Relaxed structures from a DFT study of these cases:
- an O vacancy with added NH near the interface of amorphous SiO2 on β-Ga2O3(-201)
- an O vacancy near the interface of amorphous SiO2 on β-Ga2O3(-201)

They can include metastable forms and reference structures, such as a clean host or a free molecule. Learned potentials proposed many of the starting structures, and made any amorphous part.

A periodic cell (Ga60HNO155Si33, charge +1, net moment 1 μB), relaxed in r2SCAN:
250
Lattice="10.5862 0 0 0.3246 10.5813 0 0 0 27.0751" pbc="T T T"
Ga 4.098 6.84 0.3
Ga 7.997 0.601 0.37
Ga 10.265 2.896 0.636
Ga 1.76 4.769 0.688
O 9.784 1.113 0.845
O 3.512 5.173 0.855
O 5.823 7.18 0.902
O 8.052 9.403 0.899
O 1.423 3.038 1.135
O 8.969 6.543 1.054
O 2.071 0.337 1.229
Ga 6.378 8.845 1.312
O 10.764 8.891 1.27
O 6.947 1.643 1.419
O 3.037 8.006 1.387
O 4.117 2.385 1.481
O 6.296 4.481 1.462
O 5.14 10.118 1.528
O 9.074 3.86 1.582
O 0.837 5.978 1.701
Ga 4.558 4.096 2.214
Ga 0.152 0.086 2.279
Ga 5.32 1.219 2.339
Ga 7.444 3.242 2.304
Ga 6.585 6.112 2.325
Ga 9.034 8.465 2.271
Ga 2.476 2.1 2.409
Ga 1.478 7.556 2.423
Ga 3.525 9.616 2.412
Ga 9.693 5.464 2.534
O 7.2 8.005 2.979
O 0.792 1.524 3.329
O 1.709 9.321 3.332
O 9.528 10.057 3.275
O 2.984 3.681 3.413
O 5.083 5.683 3.392
O 10.036 7.291 3.42
O 3.49 0.75 3.465
O 5.785 2.878 3.46
O 7.954 5.317 3.451
O 6.36 0.113 3.656
O 8.524 2.287 3.673
O 10.706 4.39 3.749
O 4.53 8.554 3.687
O 2.31 6.551 3.799
Ga 8.034 0.608 4.173
Ga 10.226 2.686 4.197
Ga 1.839 4.827 4.218
Ga 4.042 6.88 4.249
Ga 6.195 9.049 4.254
Ga 1.54 9.43 5.216
Ga 3.414 0.942 5.3
Ga 5.595 3.078 5.261
Ga 7.773 5.219 5.286
Ga 9.93 7.326 5.279
O 5.087 1.417 5.902
O 7.273 3.559 5.893
O 9.45 5.664 5.911
O 1.016 7.786 5.866
O 3.207 9.854 5.867
O 0.055 0.038 6.024
O 6.587 6.412 6.03
O 8.726 8.517 6.009
O 7.886 0.717 6.065
O 2.255 2.142 6.086
O 10.086 2.812 6.076
O 4.439 4.254 6.078
O 1.67 4.919 6.089
O 3.851 7.038 6.097
O 6.018 9.172 6.086
Ga 9.395 10.041 7.041
Ga 6.102 0.358 7.12
Ga 0.698 1.561 7.078
Ga 8.303 2.457 7.076
Ga 2.887 3.676 7.093
Ga 10.505 4.547 7.089
Ga 5.052 5.789 7.078
Ga 2.078 6.673 7.053
Ga 7.203 7.927 7.096
Ga 4.235 8.804 7.1
O 9.505 1.216 8.092
O 1.086 3.316 8.149
O 3.267 5.422 8.085
O 0.544 6.076 8.139
O 5.452 7.552 8.076
O 2.694 8.19 8.118
O 7.607 9.686 8.105
O 4.867 10.349 8.145
O 6.779 1.87 8.205
O 8.955 3.946 8.182
O 1.698 0.498 8.349
O 6.076 4.727 8.347
O 8.233 6.835 8.322
O 10.407 8.96 8.273
O 3.898 2.631 8.383
Ga 9.941 7.276 8.825
Ga 7.773 5.149 8.888
Ga 1.522 9.386 8.853
Ga 3.378 0.956 8.955
Ga 5.582 3.059 8.953
Ga 9.37 1.33 9.926
Ga 3.054 5.585 9.906
Ga 5.258 7.697 9.909
Ga 0.885 3.453 10.005
Ga 7.409 9.86 9.964
O 4.751 6.014 10.429
O 9.136 10.257 10.432
O 6.947 8.141 10.456
O 0.435 1.778 10.591
O 2.57 3.938 10.565
O 1.976 6.798 10.747
O 9.799 7.311 10.689
O 4.15 8.916 10.654
O 1.319 9.447 10.697
O 3.237 1.184 10.806
O 7.601 5.206 10.769
O 5.975 0.406 10.918
O 5.496 3.207 10.854
O 10.305 4.58 10.946
O 8.337 2.273 11.247
Ga 7.973 7.048 11.601
Ga 10.219 9.169 11.599
Ga 5.683 4.99 11.682
Ga 0.468 6.174 11.7
Ga 2.657 8.359 11.75
Ga 1.498 0.705 11.902
Ga 3.505 2.88 11.868
Ga 4.672 10.36 11.866
Ga 6.495 1.91 12.024
Ga 8.717 4.146 12.017
O 8.656 8.646 12.479
O 6.356 6.443 12.631
O 10.404 0.153 12.655
O 2.966 10.013 12.674
O 4.224 4.408 12.821
O 0.711 7.86 12.825
Ga 9.146 1.385 12.937
O 4.725 1.589 12.873
O 1.976 2.318 12.909
O 1.442 5.141 12.987
O 8.965 5.96 12.955
O 3.657 7.273 12.978
N 7.047 3.555 13.187
O 5.69 9.384 13.193
O 7.49 0.741 13.382
O 9.698 3.079 13.356
Ga 7.482 9.504 13.548
Ga 3.102 5.682 13.606
Ga 0.858 3.531 13.726
Ga 5.383 7.63 13.721
H 4.632 1.582 13.833
Si 8.419 6.581 14.436
O 7.364 7.837 14.52
Si 0.573 7.884 14.463
Si 7.024 3.86 14.938
O 0.908 9.375 14.942
O 1.669 6.833 15.036
O 9.779 7.25 15.045
O 7.811 5.268 15.209
O 0.748 4.178 15.437
O 4.806 7.233 15.393
O 5.507 3.945 15.543
O 9.276 0.368 15.628
O 7.697 2.544 15.605
O 3.15 5.135 15.648
Si 1.507 5.482 15.953
Si 0.511 10.421 16.104
O 1.164 1.13 16.292
Si 8.135 1.226 16.436
O 3.242 2.762 16.413
Si 4.17 4.081 16.437
Si 4.848 8.023 16.763
O 3.911 9.374 16.839
O 6.861 0.324 16.886
O 6.379 8.461 17.137
Si 2.121 1.991 17.309
O 0.949 5.936 17.367
O 0.534 9.527 17.435
O 8.927 1.66 17.762
O 4.448 4.557 17.956
O 4.239 7.126 17.985
Si 6.757 9.766 18.007
O 3.03 1.048 18.226
O 8.116 4.112 18.168
O 1.293 2.947 18.323
Si 3.817 10.1 18.304
O 9.137 6.41 18.685
Si 4.863 5.9 18.819
O 6.468 6.089 18.771
Si 10.757 6.263 18.759
O 5.373 10.111 18.832
Si 8.454 2.705 18.886
Si 1.006 9.193 18.95
O 8.009 9.507 19.008
Si 7.898 5.439 19.083
O 2.596 9.425 19.152
O 0.75 7.646 19.304
O 7.065 2.196 19.559
Si 0.625 3.437 19.736
O 0.541 5.049 19.739
O 10.562 10.094 19.832
O 9.719 2.823 19.878
O 4.307 5.907 20.333
Si 9.013 9.79 20.264
O 7.888 4.956 20.624
O 8.11 0.452 21.094
Si 6.94 1.549 21.055
O 1.427 3.045 21.055
O 5.492 0.873 21.28
O 9.107 8.552 21.304
O 3.314 10.292 21.729
Si 4.391 5.595 21.943
Si 7.297 4.348 22.015
O 7.327 2.729 22.084
Si 4.143 0.817 22.175
O 3.56 2.304 22.196
O 5.734 4.724 22.161
Si 2.347 3.338 22.348
O 3.029 4.803 22.339
O 0.886 8.797 22.539
Si 9.825 8.663 22.764
Si 2.166 9.784 22.826
O 4.515 6.885 22.919
O 8.272 4.93 23.154
O 1.191 0.59 23.309
O 9.278 10.019 23.488
O 9.316 7.357 23.578
O 4.569 0.502 23.701
O 1.468 3.103 23.717
O 3.067 9.191 24.026
Si 8.266 6.225 24.123
O 6.727 6.636 24.25
Si 0.922 1.731 24.397
Si 5.217 7.177 24.387
O 9.929 1.611 24.749
O 5.525 8.754 24.682
Si 4.406 9.89 24.657
Si 8.996 0.252 24.884
O 8.714 5.797 25.6
O 4.272 6.657 25.578
O 7.675 0.732 25.654
O 1.669 1.44 25.823
O 9.918 9.7 25.905
O 4.079 10.476 26.133
O 0.234 7.229 26.31
O 1.797 9.383 26.332
Si 2.255 0.176 26.669
O 10.71 4.634 26.711
Si 0.366 8.783 26.689
Si 9.783 6.041 26.759

A periodic cell (Ga60HNO155Si33, charge +2), relaxed in r2SCAN:
250
Lattice="10.5862 0 0 0.3246 10.5813 0 0 0 27.0751" pbc="T T T"
Ga 4.101 6.825 0.32
Ga 7.999 0.593 0.362
Ga 10.28 2.887 0.603
Ga 1.769 4.765 0.677
O 9.779 1.115 0.848
O 3.521 5.157 0.89
O 5.83 7.163 0.908
O 8.058 9.398 0.898
O 8.983 6.535 1.044
O 2.064 0.357 1.225
O 1.426 3.045 1.153
Ga 6.383 8.838 1.283
O 10.77 8.89 1.257
O 6.944 1.646 1.409
O 3.037 8 1.374
O 4.127 2.39 1.505
O 6.303 4.477 1.486
O 5.14 10.114 1.49
O 9.086 3.853 1.559
O 0.848 5.978 1.684
Ga 4.549 4.115 2.248
Ga 0.156 0.08 2.267
Ga 5.337 1.19 2.34
Ga 7.473 3.228 2.305
Ga 6.609 6.129 2.341
Ga 9.048 8.456 2.259
Ga 2.455 2.084 2.42
Ga 1.474 7.557 2.417
Ga 3.53 9.607 2.385
Ga 9.71 5.456 2.519
O 7.215 7.992 2.97
O 0.798 1.509 3.337
O 1.725 9.316 3.318
O 9.541 10.044 3.264
O 3.516 0.749 3.443
O 5.79 2.88 3.448
O 3 3.66 3.426
O 7.97 5.297 3.44
O 5.1 5.677 3.399
O 10.058 7.281 3.405
O 6.376 0.098 3.632
O 8.538 2.275 3.658
O 0.14 4.379 3.731
O 4.547 8.544 3.657
O 2.327 6.535 3.778
Ga 8.051 0.591 4.163
Ga 10.238 2.681 4.197
Ga 1.85 4.819 4.227
Ga 6.209 9.035 4.243
Ga 4.05 6.884 4.251
Ga 1.562 9.42 5.207
Ga 3.434 0.935 5.291
Ga 5.612 3.081 5.263
Ga 7.795 5.219 5.284
Ga 9.959 7.314 5.269
O 3.234 9.841 5.838
O 5.113 1.409 5.869
O 7.3 3.55 5.865
O 9.478 5.649 5.894
O 1.048 7.771 5.85
O 0.074 0.03 6.004
O 7.907 0.709 6.041
O 6.601 6.415 6.006
O 8.749 8.504 5.978
O 2.276 2.139 6.064
O 10.108 2.81 6.07
O 4.457 4.256 6.072
O 1.695 4.917 6.091
O 3.866 7.033 6.096
O 6.035 9.16 6.068
Ga 9.416 10.027 7.013
Ga 6.121 0.353 7.1
Ga 0.72 1.551 7.059
Ga 8.324 2.452 7.061
Ga 2.909 3.668 7.092
Ga 10.525 4.545 7.096
Ga 5.071 5.798 7.08
Ga 2.099 6.669 7.075
Ga 7.225 7.916 7.076
Ga 4.253 8.799 7.101
O 9.52 1.209 8.07
O 1.13 3.312 8.136
O 3.299 5.413 8.104
O 0.561 6.075 8.129
O 5.47 7.549 8.086
O 2.706 8.201 8.108
O 7.643 9.664 8.053
O 4.878 10.35 8.102
O 6.799 1.869 8.165
O 8.975 3.937 8.179
O 1.713 0.496 8.324
O 6.116 4.735 8.307
O 8.266 6.821 8.296
O 10.421 8.955 8.263
O 3.927 2.615 8.368
Ga 9.963 7.272 8.827
Ga 1.531 9.393 8.846
Ga 3.4 0.938 8.947
Ga 5.613 3.073 8.918
Ga 7.796 5.149 8.89
Ga 9.366 1.345 9.899
Ga 3.161 5.532 9.948
Ga 5.295 7.664 9.942
Ga 7.464 9.781 9.9
Ga 0.997 3.424 9.992
O 7.018 8.076 10.412
O 9.149 10.271 10.423
O 4.852 5.959 10.468
O 0.412 1.8 10.582
O 2.669 3.884 10.601
O 5.956 0.316 10.723
O 2.065 6.791 10.721
O 9.847 7.311 10.695
O 4.204 8.91 10.68
O 1.336 9.449 10.695
O 3.151 1.134 10.778
O 5.637 3.239 10.787
O 7.691 5.193 10.786
O 10.429 4.611 10.88
O 8.317 2.319 11.237
Ga 8.016 7.046 11.623
Ga 10.236 9.187 11.606
Ga 0.564 6.204 11.672
Ga 2.705 8.359 11.723
Ga 6.456 1.764 11.784
Ga 5.768 4.92 11.798
Ga 1.478 0.71 11.884
Ga 8.885 4.158 11.874
Ga 4.686 10.429 11.914
Ga 3.53 2.801 11.979
O 8.678 8.656 12.484
O 10.386 0.189 12.645
O 6.358 6.504 12.602
O 4.807 1.606 12.711
O 2.959 10.011 12.669
O 0.741 7.872 12.817
Ga 9.125 1.428 12.938
O 1.929 2.312 12.913
O 4.185 4.438 12.863
O 1.468 5.16 12.99
O 8.932 5.929 12.977
O 3.669 7.289 12.993
O 5.717 9.391 13.167
O 7.465 0.771 13.275
O 9.668 3.146 13.305
N 6.637 3.721 13.4
H 5.829 3.082 13.49
Ga 7.497 9.53 13.545
Ga 0.85 3.557 13.727
Ga 3.094 5.736 13.708
Ga 5.399 7.661 13.738
Si 8.431 6.595 14.458
Si 0.586 7.907 14.456
O 7.373 7.854 14.521
O 0.891 9.404 14.934
O 1.675 6.844 15.038
O 9.795 7.271 15.031
Si 6.973 3.955 15.118
O 7.843 5.316 15.291
O 0.709 4.21 15.424
O 4.783 7.233 15.388
O 9.232 0.393 15.603
O 7.669 2.576 15.617
O 3.113 5.157 15.733
O 5.523 4.061 15.847
Si 1.463 5.502 15.981
Si 0.469 10.444 16.099
O 1.111 1.157 16.292
Si 8.102 1.245 16.445
O 3.197 2.783 16.462
Si 4.097 4.107 16.585
Si 4.809 8.028 16.764
O 3.86 9.368 16.833
O 6.836 0.339 16.892
O 6.341 8.472 17.125
Si 2.069 1.996 17.328
O 0.858 5.97 17.365
O 0.48 9.547 17.428
O 8.918 1.675 17.758
O 4.199 7.136 17.986
Si 6.713 9.776 18.003
O 4.26 4.571 18.124
O 2.962 1.037 18.24
O 8.105 4.122 18.172
O 1.242 2.961 18.333
Si 3.763 10.093 18.3
O 9.063 6.434 18.703
O 6.392 6.053 18.772
Si 10.682 6.284 18.772
O 5.322 10.111 18.82
Si 8.444 2.714 18.892
Si 4.783 5.934 18.882
Si 0.946 9.211 18.949
O 7.958 9.508 19.008
Si 7.839 5.442 19.09
O 2.542 9.415 19.147
O 0.677 7.668 19.308
O 7.049 2.204 19.543
O 0.484 5.067 19.742
Si 0.595 3.456 19.751
O 10.502 10.118 19.828
O 9.694 2.826 19.904
Si 8.956 9.797 20.266
O 4.263 6.024 20.403
O 7.834 4.962 20.63
Si 6.882 1.568 21.036
O 8.022 0.439 21.107
O 1.434 3.073 21.053
O 5.401 0.95 21.212
O 9.073 8.554 21.3
O 3.251 10.338 21.726
Si 7.243 4.356 22.019
Si 4.35 5.636 21.991
O 7.265 2.738 22.078
Si 4.105 0.834 22.171
O 5.686 4.75 22.181
O 3.505 2.308 22.336
Si 2.305 3.366 22.382
O 2.994 4.828 22.378
O 0.854 8.818 22.541
Si 9.795 8.664 22.754
Si 2.127 9.809 22.831
O 4.491 6.912 22.984
O 8.219 4.935 23.161
O 1.152 0.601 23.358
O 9.231 10.01 23.485
O 4.643 0.412 23.637
O 9.304 7.353 23.573
O 1.374 3.142 23.722
O 3.049 9.21 24.017
Si 8.25 6.231 24.123
O 6.724 6.683 24.289
Si 0.84 1.767 24.401
Si 5.198 7.168 24.445
O 9.843 1.632 24.731
Si 4.38 9.907 24.658
Si 8.949 0.249 24.871
O 5.446 8.733 24.853
O 8.719 5.785 25.592
O 4.259 6.574 25.61
O 7.628 0.7 25.661
O 1.547 1.497 25.861
O 9.915 9.72 25.899
O 3.701 0.031 26.078
O 0.237 7.238 26.296
O 1.797 9.408 26.33
Si 2.207 0.231 26.652
O 10.727 4.633 26.698
Si 9.794 6.042 26.739
Si 0.365 8.794 26.67

A periodic cell (Ga60HNO155Si33, charge +2), relaxed in r2SCAN:
250
Lattice="10.5862 0 0 0.3246 10.5813 0 0 0 27.0751" pbc="T T T"
Ga 4.098 6.828 0.303
Ga 7.992 0.595 0.366
Ga 10.267 2.89 0.617
Ga 1.756 4.767 0.682
O 9.773 1.114 0.855
O 3.512 5.161 0.873
O 5.822 7.166 0.909
O 8.049 9.401 0.91
O 1.42 3.04 1.144
O 8.974 6.534 1.054
O 2.07 0.352 1.225
Ga 6.373 8.839 1.301
O 10.765 8.889 1.268
O 6.934 1.646 1.416
O 3.035 7.997 1.379
O 4.121 2.39 1.514
O 6.29 4.476 1.496
O 5.135 10.117 1.511
O 9.072 3.854 1.572
O 0.84 5.976 1.701
Ga 4.535 4.12 2.248
Ga 0.145 0.08 2.277
Ga 7.461 3.228 2.322
Ga 6.594 6.13 2.349
Ga 9.036 8.46 2.272
Ga 5.33 1.192 2.361
Ga 2.445 2.084 2.421
Ga 1.468 7.562 2.422
Ga 3.522 9.61 2.397
Ga 9.694 5.459 2.535
O 7.199 7.993 2.982
O 0.788 1.513 3.337
O 1.717 9.321 3.328
O 9.531 10.046 3.279
O 2.982 3.67 3.417
O 5.081 5.681 3.399
O 10.036 7.283 3.418
O 3.505 0.757 3.457
O 5.781 2.875 3.462
O 7.951 5.294 3.45
O 6.37 0.098 3.651
O 8.527 2.27 3.668
O 10.712 4.376 3.738
O 4.536 8.548 3.671
O 2.313 6.541 3.789
Ga 8.044 0.589 4.19
Ga 10.227 2.679 4.21
Ga 1.835 4.823 4.232
Ga 4.038 6.887 4.263
Ga 6.196 9.037 4.265
Ga 1.544 9.431 5.221
Ga 3.414 0.942 5.307
Ga 5.595 3.079 5.28
Ga 7.775 5.221 5.297
Ga 9.932 7.33 5.284
O 5.094 1.408 5.889
O 7.281 3.55 5.879
O 9.46 5.658 5.896
O 1.03 7.776 5.851
O 3.218 9.847 5.854
O 0.053 0.039 6.017
O 6.583 6.414 6.023
O 8.724 8.52 6.002
O 7.886 0.717 6.067
O 2.252 2.146 6.076
O 10.085 2.812 6.077
O 4.433 4.258 6.073
O 1.675 4.921 6.094
O 3.851 7.037 6.104
O 6.016 9.165 6.092
Ga 9.394 10.042 7.048
Ga 6.103 0.358 7.13
Ga 0.695 1.562 7.081
Ga 8.3 2.458 7.09
Ga 2.881 3.677 7.105
Ga 10.502 4.549 7.097
Ga 5.053 5.79 7.093
Ga 2.081 6.673 7.076
Ga 7.203 7.925 7.106
Ga 4.239 8.801 7.118
O 9.505 1.217 8.094
O 1.089 3.319 8.147
O 3.279 5.421 8.103
O 0.541 6.078 8.132
O 5.453 7.539 8.094
O 2.691 8.198 8.114
O 7.611 9.687 8.104
O 4.865 10.351 8.141
O 6.772 1.873 8.198
O 8.953 3.951 8.174
O 1.701 0.495 8.335
O 6.085 4.712 8.332
O 8.242 6.827 8.307
O 10.415 8.952 8.257
O 3.9 2.621 8.368
Ga 9.942 7.277 8.83
Ga 7.773 5.148 8.9
Ga 1.519 9.39 8.853
Ga 3.375 0.953 8.956
Ga 5.577 3.057 8.969
Ga 9.379 1.328 9.937
Ga 3.124 5.552 9.945
Ga 5.295 7.633 9.948
Ga 0.893 3.458 10.01
Ga 7.426 9.858 9.97
O 6.985 8.13 10.436
O 9.162 10.241 10.413
O 4.824 5.941 10.479
O 0.456 1.772 10.571
O 2.589 3.909 10.561
O 2.014 6.775 10.746
O 9.827 7.314 10.689
O 4.189 8.879 10.67
O 1.341 9.439 10.698
O 3.239 1.152 10.806
O 5.46 3.17 10.849
O 7.633 5.216 10.766
O 5.997 0.402 10.924
O 10.318 4.578 10.952
O 8.352 2.266 11.249
Ga 8.003 7.052 11.598
Ga 10.235 9.171 11.609
Ga 0.491 6.167 11.7
Ga 2.672 8.338 11.733
Ga 5.778 4.902 11.817
Ga 1.5 0.72 11.897
Ga 3.527 2.874 11.874
Ga 4.708 10.353 11.854
Ga 6.511 1.929 12.046
Ga 8.717 4.137 12.033
O 8.666 8.656 12.479
O 10.415 0.162 12.646
O 6.348 6.513 12.6
O 2.981 10.006 12.652
O 4.194 4.422 12.841
O 0.727 7.86 12.824
O 4.727 1.579 12.877
O 1.986 2.314 12.905
Ga 9.154 1.387 12.978
O 1.458 5.143 12.991
O 8.965 5.971 12.953
O 3.66 7.29 13.002
N 6.975 3.649 13.097
O 5.699 9.401 13.211
O 7.495 0.741 13.379
O 9.723 3.082 13.354
Ga 7.498 9.508 13.562
Ga 0.878 3.534 13.736
Ga 3.1 5.705 13.661
Ga 5.394 7.653 13.747
H 4.622 1.56 13.837
Si 8.426 6.582 14.443
O 7.372 7.843 14.529
Si 0.58 7.888 14.466
Si 7.001 3.867 14.849
O 0.911 9.382 14.939
O 1.675 6.833 15.037
O 9.787 7.253 15.044
O 7.802 5.264 15.179
O 0.755 4.183 15.441
O 4.799 7.227 15.399
O 7.674 2.548 15.533
O 5.5 3.956 15.51
O 9.28 0.394 15.588
O 3.15 5.148 15.664
Si 1.505 5.487 15.971
Si 0.506 10.44 16.095
O 1.166 1.145 16.274
Si 8.125 1.253 16.393
O 3.25 2.768 16.392
Si 4.184 4.083 16.43
Si 4.839 8.025 16.771
O 3.897 9.37 16.834
O 6.869 0.331 16.856
O 6.373 8.471 17.121
Si 2.126 2.005 17.291
O 0.935 5.951 17.373
O 0.517 9.555 17.431
O 8.928 1.699 17.708
O 4.467 4.557 17.95
O 4.235 7.127 17.991
Si 6.757 9.78 17.984
O 3.031 1.061 18.209
O 8.122 4.136 18.167
O 1.306 2.97 18.304
Si 3.811 10.112 18.293
O 9.137 6.429 18.709
Si 4.864 5.9 18.822
O 6.466 6.106 18.785
Si 10.756 6.277 18.774
O 5.371 10.125 18.809
Si 8.466 2.719 18.86
Si 0.995 9.214 18.946
O 8.005 9.516 18.987
Si 7.898 5.454 19.092
O 2.586 9.45 19.145
O 0.752 7.665 19.302
O 7.084 2.195 19.533
Si 0.638 3.444 19.723
O 0.549 5.057 19.745
O 10.545 10.107 19.832
O 9.734 2.821 19.854
O 4.3 5.901 20.335
Si 8.994 9.791 20.255
O 7.883 4.962 20.631
Si 6.922 1.558 21.026
O 1.457 3.034 21.032
O 8.063 0.432 21.098
O 5.445 0.931 21.226
O 9.096 8.548 21.293
O 3.286 10.315 21.728
Si 4.38 5.591 21.944
Si 7.286 4.345 22.011
O 7.313 2.727 22.067
Si 4.136 0.818 22.169
O 5.724 4.726 22.172
O 3.533 2.291 22.312
O 3.017 4.801 22.347
Si 2.325 3.341 22.359
O 0.871 8.805 22.537
Si 9.811 8.658 22.751
Si 2.146 9.795 22.823
O 4.504 6.879 22.934
O 8.253 4.918 23.163
O 1.168 0.59 23.337
O 9.253 10.003 23.489
O 9.312 7.349 23.57
O 4.646 0.417 23.653
O 1.401 3.123 23.706
O 3.056 9.197 24.019
Si 8.261 6.222 24.115
O 6.725 6.653 24.257
Si 0.871 1.75 24.391
Si 5.202 7.149 24.4
O 9.877 1.617 24.74
Si 4.393 9.888 24.653
O 5.467 8.715 24.796
Si 8.967 0.244 24.875
O 8.709 5.798 25.598
O 4.264 6.587 25.587
O 7.645 0.708 25.659
O 1.596 1.474 25.841
O 9.911 9.711 25.912
O 4.048 10.556 26.095
O 0.235 7.232 26.311
O 1.796 9.395 26.336
Si 2.226 0.209 26.654
O 10.71 4.633 26.71
Si 9.781 6.043 26.748
Si 0.364 8.789 26.682
